Task: estimate the r²SCAN+D3(BJ) result for Hf₂TiSnS₈ (P2/m).
Answer: average distance between S and its 3 nearest neighbours 2.518 Å

Q: What does HSE06 give for Ti₇PtC₅ (R3̄m) (middle dopant–dopant configuration)?
A: The density of states N(E) averaged over approximately EF ± 0.4 eV is 0.384 states/eV per atom.

Q: What does PBEsol give for Zr₅Fe₄Rh (P4/mmm)?
A: The transverse elastic wave velocity in the polycrystal is 2.542 km/s and the ΘD (elastic) is 340.1 K.

Task: estimate the PBEsol result for a film, in (112̄0) orientation, of Zr₂WVC₄ (approximately 8 Å thick, with Nb on the outermost Zr sites) (remark: doubtful: the cells may differ in a second way, such as a distortion that only some of them made, so their differences needn't come from the stated change).
Answer: work function φ 4.09 eV